Calculated properties

DFT (LDA) run on wz-GaN:Zn,Ti with 8.33% Zn and 8.33% Ti as percentages of all cation sites, cell relaxed to zero stress, single Ga40Zn4Ti4N48 SQS, all units switched together via the layered hexagonal phase (remark: not checked against measurements) finished: energy barrier to polarisation reversal, ΔE_b = 365.6 meV per formula unit, E_reversed − E_initial (dopants fixed in place) = 1.3 meV per formula unit, half of the polarisation reversal 2P_s along the c-axis = 134.2 μC/cm²
DFT-PBEsol run on wurtzite Ga0.75Sc0.25N with In on 12.5% of the cation sites, stress-free, one quasi-random Ga30Sc12In6N48 cell, uniform polarization reversal through the layered hexagonal structure (remark: not checked against measurements) finished: energy barrier to polarisation reversal, ΔE_b = 231.5 meV per formula unit, E_reversed − E_initial (dopants fixed in place) = 3.4 meV per formula unit, half of the polarisation reversal 2P_s along the c-axis = 118.5 μC/cm²
r²SCAN+rVV10 run on La-doped wurtzite GaN with La on 25% of cation sites, cell relaxed to zero stress, single Ga36La12N48 SQS, all units switched together via the layered hexagonal phase (remark: not checked against measurements) finished: energy barrier to polarisation reversal, ΔE_b = 375.8 meV per formula unit, E_reversed − E_initial (dopants fixed in place) = 15.2 meV per formula unit, half of the polarisation reversal 2P_s along the c-axis = 114.0 μC/cm²
r²SCAN+rVV10 run on Sc- and Ta-codoped o-Hf0.5Zr0.5O2 (Pca2₁), Sc at 6.25% and Ta at 6.25% of the cation sublattice, zero stress, single Hf14Zr14Sc2Ta2O64 SQS, homogeneous polarization switching via Pbcm, O ions crossing the cation planes (remark: not checked against measurements) finished: energy barrier to polarisation reversal, ΔE_b = 144.5 meV per formula unit, E_reversed − E_initial (dopants fixed in place) = 0.7 meV per formula unit, half of the polarisation reversal 2P_s along the c-axis = 67.7 μC/cm²
DFT (LDA) run on Y-doped wurtzite AlN with Y on 25% of cation sites, unstressed, one Al36Y12N48 SQS, +P to −P along the lowest unconstrained path located, 48 f.u. switched (remark: not checked against measurements) finished: energy barrier to polarisation reversal, ΔE_b = 62.9 meV per formula unit
DFT-r2SCAN run on polar orthorhombic (Pca21) ZrO2 with Ta on 3.12% of the cation sites and N on 1.56% of the anion sites, stress-free, one quasi-random Zr31TaO63N cell, uniform polarization reversal through the tetragonal structure (remark: not checked against measurements) finished: energy barrier to polarisation reversal, ΔE_b = 41.2 meV per formula unit, E_reversed − E_initial (dopants fixed in place) = 0.4 meV per formula unit, half of the polarisation reversal 2P_s along the c-axis = 51.5 μC/cm²
DFT-PBEsol run on polar orthorhombic (Pca21) HfO2 with Ce on 6.25% of the cation sites, (001) film at 0% biaxial strain, one quasi-random Hf30Ce2O64 cell, uniform polarization reversal with the polar and spacer layers swapping roles (remark: not checked against measurements) finished: energy barrier to polarisation reversal, ΔE_b = 68.5 meV per formula unit, E_reversed − E_initial (dopants fixed in place) = 0.0 meV per formula unit, half of the polarisation reversal 2P_s along the c-axis = 51.7 μC/cm²
DFT (LDA) run on polar orthorhombic (Pca21) Hf0.5Zr0.5O2 with Al on 3.12% of the cation sites and F on 1.56% of the anion sites, zero stress, single Zr16Hf15AlO63F SQS cell, homogeneous polarization switching with polar and spacer layers interchanged (remark: not checked against measurements; the band's highest image may be no saddle; another path to the same state is lower) finished: energy barrier to polarisation reversal, ΔE_b = 129.4 meV per formula unit
DFT (LDA) run on In- and Nb-codoped o-HfO2 (Pca2₁), In at 12.5% and Nb at 12.5% of the cation sublattice, zero stress, single Hf24In4Nb4O64 SQS, homogeneous polarization switching via Pbcm, O ions crossing the cation planes (remark: not checked against measurements) finished: energy barrier to polarisation reversal, ΔE_b = 145.2 meV per formula unit, E_reversed − E_initial (dopants fixed in place) = 2.5 meV per formula unit, half of the polarisation reversal 2P_s along the c-axis = 67.5 μC/cm²
r²SCAN+rVV10 run on HfO2:Ca (Pca2₁, 3.12% cation-site substitution, 1.56% of O sites vacant for charge balance), (111)-oriented film at +1% biaxial strain, single Hf31CaO63 special quasirandom structure, lowest unconstrained polarization-switching path found for 32 formula units (remark: not checked against measurements) finished: energy barrier to polarisation reversal, ΔE_b = 53.8 meV per formula unit
DFT-PBEsol run on wurtzite AlN with Lu on 8.33% of the cation sites, (0001) film at 0% biaxial strain, one quasi-random Al44Lu4N48 cell, lowest unconstrained path found for polarization reversal in 48 formula units (remark: not checked against measurements) finished: energy barrier to polarisation reversal, ΔE_b = 76.6 meV per formula unit
DFT (LDA) run on Hf0.5Zr0.5O2:Lu (Pca2₁, 6.25% cation-site substitution, 1.56% of O sites vacant for charge balance), zero stress, single Hf15Zr15Lu2O63 SQS cell, homogeneous polarization switching with polar and spacer layers interchanged (remark: not checked against measurements) finished: energy barrier to polarisation reversal, ΔE_b = 45.0 meV per formula unit, E_reversed − E_initial (dopants fixed in place) = 15.8 meV per formula unit, half of the polarisation reversal 2P_s along the c-axis = 51.8 μC/cm²
r²SCAN+rVV10 run on wurtzite GaN with Ca on 8.33% of the cation sites and Ta on 4.17% of the cation sites, stress-free, one quasi-random Ga42Ca4Ta2N48 cell, lowest unconstrained path found for polarization reversal in 48 formula units (remark: not checked against measurements) finished: energy barrier to polarisation reversal, ΔE_b = 96.1 meV per formula unit
r²SCAN+rVV10 run on noncentrosymmetric orthorhombic Pca2₁ polymorph of HfO2, stress-free, uniform polarization reversal through the tetragonal structure (remark: not checked against measurements) finished: energy barrier to polarisation reversal, ΔE_b = 85.6 meV per formula unit
DFT (LDA) run on HfO2:Y (Pca2₁, 6.25% cation-site substitution, 1.56% of O sites vacant for charge balance), zero external stress, single Hf30Y2O63 SQS cell, concerted ferroelectric switching via tetragonal geometry (remark: not checked against measurements; the tetragonal structure is distorted) finished: energy barrier to polarisation reversal, ΔE_b = 60.2 meV per formula unit, E_reversed − E_initial (dopants fixed in place) = 16.2 meV per formula unit
HSE06 on r²SCAN+rVV10 geometries run on ZrO2:Y (Pca2₁, 6.25% cation-site substitution, 1.56% of O sites vacant for charge balance), (001)-oriented film at -2% biaxial strain, single Zr30Y2O63 special quasirandom structure, lowest unconstrained polarization-switching path found for 32 formula units (remark: not checked against measurements) finished: energy barrier to polarisation reversal, ΔE_b = 24.7 meV per formula unit
HSE06 on r²SCAN+rVV10 geometries run on Lu-doped wurtzite AlN with Lu on 16.7% of cation sites, unstressed, one Al40Lu8N48 SQS, +P to −P along the lowest unconstrained path located, 48 f.u. switched (remark: not checked against measurements) finished: energy barrier to polarisation reversal, ΔE_b = 71.6 meV per formula unit
r²SCAN+rVV10 run on orthorhombic Pca2_1 Hf0.5Zr0.5O2 doped with Ge on 3.12% of the cation sites, with uncompensated vacancies on 3.12% of the O sites, zero stress, single Zr16Hf15GeO62 SQS, homogeneous polarization switching via Pbcm, O ions crossing the cation planes (remark: not checked against measurements) finished: energy barrier to polarisation reversal, ΔE_b = 133.2 meV per formula unit, E_reversed − E_initial (dopants fixed in place) = 14.6 meV per formula unit, half of the polarisation reversal 2P_s along the c-axis = 66.7 μC/cm²
DFT (LDA) run on wurtzite GaN with Y on 16.7% of the cation sites, (0001) film at +2% biaxial strain, one quasi-random Ga40Y8N48 cell, uniform polarization reversal through the layered hexagonal structure (remark: not checked against measurements) finished: energy barrier to polarisation reversal, ΔE_b = 351.6 meV per formula unit, E_reversed − E_initial (dopants fixed in place) = 1.0 meV per formula unit
r²SCAN+rVV10 run on wurtzite ZnO with Mg on 25% of the cation sites, with the dopants confined to every second basal plane, stress-free, Zn36Mg12O48 cell, uniform polarization reversal through the layered hexagonal structure (remark: not checked against measurements) finished: energy barrier to polarisation reversal, ΔE_b = 65.1 meV per formula unit, E_reversed − E_initial (dopants fixed in place) = 0.0 meV per formula unit
DFT-PBEsol run on polar orthorhombic (Pca21) Hf0.5Zr0.5O2 with Ca on 6.25% of the cation sites and W on 6.25% of the cation sites, stress-free, one quasi-random Hf14Zr14Ca2W2O64 cell, uniform polarization reversal with the polar and spacer layers swapping roles (remark: not checked against measurements) finished: energy barrier to polarisation reversal, ΔE_b = 38.5 meV per formula unit, E_reversed − E_initial (dopants fixed in place) = -4.2 meV per formula unit, half of the polarisation reversal 2P_s along the c-axis = 53.8 μC/cm²
HSE06 on r²SCAN+rVV10 geometries run on polar orthorhombic HfO2 (space group 29) with a cation-site Si fraction of 6.25%, (001)-oriented film at +1% biaxial strain, single Hf30Si2O64 special quasirandom structure, lowest unconstrained polarization-switching path found for 32 formula units (remark: not checked against measurements; the polar phase is strongly distorted; the path passes a structure below both polar states) finished: energy barrier to polarisation reversal, ΔE_b = 1.2 meV per formula unit
HSE06 on r²SCAN+rVV10 geometries run on wurtzite GaN, (0001) film at 0% biaxial strain, uniform polarization reversal through the layered hexagonal structure (remark: not checked against measurements) finished: energy barrier to polarisation reversal, ΔE_b = 584.1 meV per formula unit
DFT (LDA) run on Lu-doped wurtzite GaN with Lu on 16.7% of cation sites, unstressed, one Ga40Lu8N48 SQS, +P to −P along the lowest unconstrained path located, 48 f.u. switched (remark: not checked against measurements) finished: energy barrier to polarisation reversal, ΔE_b = 99.8 meV per formula unit
r²SCAN+rVV10 run on wurtzite ZnO with Cd on 33.3% of the cation sites, stress-free, one quasi-random Zn32Cd16O48 cell, uniform polarization reversal through the layered hexagonal structure (remark: not checked against measurements) finished: energy barrier to polarisation reversal, ΔE_b = 85.3 meV per formula unit, E_reversed − E_initial (dopants fixed in place) = 0.1 meV per formula unit, half of the polarisation reversal 2P_s along the c-axis = 77.5 μC/cm²
DFT (LDA) run on polar orthorhombic Hf0.5Zr0.5O2 (space group 29) with a cation-site Ti fraction of 6.25%, (111)-oriented film at 0% biaxial strain, single Hf15Zr15Ti2O64 special quasirandom structure, lowest unconstrained polarization-switching path found for 32 formula units (remark: not checked against measurements) finished: energy barrier to polarisation reversal, ΔE_b = 47.7 meV per formula unit
DFT (LDA) run on Al-doped wurtzite Ga0.75Sc0.25N with Al on 33.3% of cation sites, cell relaxed to zero stress, single Ga20Al16Sc12N48 SQS, all units switched together via the layered hexagonal phase (remark: not checked against measurements) finished: energy barrier to polarisation reversal, ΔE_b = 179.5 meV per formula unit, E_reversed − E_initial (dopants fixed in place) = 2.3 meV per formula unit
DFT-PBEsol run on wz-GaN:Zn,Si with 4.17% Zn and 4.17% Si as percentages of all cation sites, unstressed, one Ga44Zn2Si2N48 SQS, +P to −P along the lowest unconstrained path located, 48 f.u. switched (remark: not checked against measurements) finished: energy barrier to polarisation reversal, ΔE_b = 113.4 meV per formula unit
DFT-PBEsol run on Y-doped wurtzite Al0.67Sc0.33N with Y on 8.33% of cation sites, (0001)-oriented film at 0% biaxial strain, single Al28Sc16Y4N48 special quasirandom structure, lowest unconstrained polarization-switching path found for 48 formula units (remark: not checked against measurements) finished: energy barrier to polarisation reversal, ΔE_b = 61.6 meV per formula unit
HSE06 on r²SCAN+rVV10 geometries run on wurtzite AlN with Sc on 16.7% of the cation sites, (0001) film at -1% biaxial strain, one quasi-random Al40Sc8N48 cell, uniform polarization reversal through the layered hexagonal structure (remark: not checked against measurements) finished: energy barrier to polarisation reversal, ΔE_b = 403.8 meV per formula unit
r²SCAN+rVV10 run on Hf0.5Zr0.5O2:Zn (Pca2₁, 6.25% cation-site substitution, 3.12% of O sites vacant for charge balance), zero stress, single Hf15Zr15Zn2O62 SQS cell, homogeneous polarization switching with polar and spacer layers interchanged (remark: not checked against measurements) finished: energy barrier to polarisation reversal, ΔE_b = 51.0 meV per formula unit, E_reversed − E_initial (dopants fixed in place) = 38.4 meV per formula unit, half of the polarisation reversal 2P_s along the c-axis = 45.0 μC/cm²
HSE06 on r²SCAN+rVV10 geometries run on polar orthorhombic ZrO2 whose cation sites are 6.25% Y and 3.12% Si, with 1.56% of the O sites vacant to compensate, zero stress, single Zr29Y2SiO63 SQS, homogeneous polarization switching via Pbcm, O ions crossing the cation planes (remark: not checked against measurements) finished: energy barrier to polarisation reversal, ΔE_b = 155.4 meV per formula unit